First-principles data

When solid Nb(NtBu)(NMe2)3 (disordered molecular crystal modeled as ordered, space group R-3, 2 formula units in the primitive cell) is calculated with r2SCAN-D4//rev-vdW-DF2 (remark: the same calculation in rev-vdW-DF2 missed its lab check on differences between like compounds; melting and decomposition are ignored; this method overstates metal-organics' vapor pressures, on average over tenfold), the log10 of the vapor pressure in Pa (25 °C) is 1.0, the log10 of the vapor pressure in Pa (75 °C) is 3.2, the log10 of the vapor pressure in Pa (125 °C) is 4.8 and the sublimation temperature at a vapor pressure of 1 Torr is 321 K. When a Ga atom (bonded to 5 O; 3.18 Å from the defect) at an O vacancy holding one H (charge -1; as H on metal; the missing O was bonded to 1 Ga and 3 Zn; nearest metals Ga at 1.6 Å, Zn at 1.6 Å, Ga at 2.0 Å, Ga at 3.2 Å and Ga at 3.3 Å) in a-InGaZnO (In:Ga:Zn = 1:3:2) is calculated with LAK on r2SCAN geometries (remark: such values missed their lab check; a learned potential made the glass; it may ionize in a larger cell; metals trap two of the electrons, and in HSE06 such forms are almost never as stable as charge +1), the quadrupole coupling C_Q of ⁷¹Ga is 17.6 MHz. We ran ωB97M-V//ωB97X-D3(BJ) on the gas-phase dissociation WF5(OEt)⁺ → WF5 + OEt⁺ (rearranged) (remark: not checked against measurements; the ion is at best metastable) and found that its dissociation energy at 0 K is -0.79 eV. We ran PBEsol ΔSCF on r2SCAN+rVV10 geometries on an O atom (bonded to C, and to Hf of the surface) of intact adsorbed HCOOH on amorphous HfO2 with 6.7 OH per nm² (coverage 0.84 per nm²) (remark: not checked against measurements; one small patch, and a learned potential made the glass; at best metastable, as a reacted form is lower; less sure, as electrons probably drifted into a level that the hole pulls down) and found that its core-level O 1s binding-energy shift (relative to O bonded to C in gaseous HCOOH) is -1.39 eV. We ran HSE06 on r2SCAN geometries on an O atom (bonded to 1 In, 1 Ga and 1 Zn; 3.49 Å from the defect) at interstitial H (charge -1; as H on metal; nearest metals In at 1.8 Å, Zn at 1.8 Å, Ga at 2.8 Å, In at 2.9 Å and Zn at 3.0 Å) in a-InGaZnO (In:Ga:Zn = 4:2:3) (remark: such values missed their lab check; a learned potential made the glass; usually not the lowest form at this charge) and found that its quadrupole coupling C_Q of ¹⁷O is 5.50 MHz. We ran HSE06 on r2SCAN geometries on an O atom (bonded to 3 In and 1 Zn; to 4 In without the defect; 3.52 Å from the defect) at an O vacancy (charge +2; the missing O was bonded to 2 In and 2 Zn; nearest metals Zn at 2.0 Å, In at 2.2 Å, In at 2.5 Å, Zn at 2.6 Å and Ga at 3.1 Å) in non-crystalline InGaZnO4 (remark: such values missed their lab check; a learned potential made the glass; includes a lasting rearrangement of the glass; the sign means little, as η is near 1) and found that its quadrupole coupling C_Q of ¹⁷O is 2.52 MHz. When Al(acac)I2 adsorbed on Al-terminated θ-CuAl2(001) (acac: acetylacetonate) is calculated with rev-vdW-DF2 (remark: this method missed its lab check; an adsorbate has partly split), the adsorption energy (negative if bound) is -2.28 eV and the formation energy (against Al(s), CH4(g), H2O(g), HI(g) and H2(g)) is -0.87 eV. When Zr-doped rutile TiO2 (1 Zr replacing Ti in 8 formula units) ((001) thin film, 0% in-plane biaxial strain, C2/m structure, parent rutile axes a ≤ b) is calculated with LDA (remark: not checked against measurements), the lattice constant a is 4.589 Å, the lattice constant b is 4.589 Å, the lattice constant c is 2.960 Å, the volume per formula unit is 31.17 Å³ and the largest deviation of a cell angle from 90° is 0.5 degrees. We ran G0W0@r2SCAN on r2SCAN+rVV10 geometries on polar orthorhombic (Pca21) ZrO2 ((001) film at 0% biaxial strain) (remark: not checked against measurements) and found that its theoretical band gap is 5.76 eV. We ran RPBE on a single Cu adatom on Cu(100) with 25% of the surface-layer atoms replaced by Sn (remark: the same calculation in r2SCAN+rVV10 missed its lab check on metal adatoms; the adatom is partly embedded, or the surface buckles under it; the added element's arrangement is assumed) and found that its adsorption energy from the free atom (negative if bound) is -2.234 eV. When the (001) face of TiSi2 (space group Fddd) (axes: 4.8 × 8.3 × 8.5 Å) is calculated with optB88-vdW//rev-vdW-DF2 (remark: not checked against measurements), the work function is 3.95 eV. In experiments on TiSi2 (Fddd), the work function is 3.95 eV. When the reaction IrH(PF3)3* → Ir(PF3)3* + H* on Al/Ir-terminated IrAl(110) is calculated with RPBE//rev-vdW-DF2, the activation barrier from the adsorbed reactant is 0.03 eV.